{"formula": "CdPbO2", "sg": "P4mm", "xc": "LDA", "cell volume per atom [A^3/atom]": 16.2}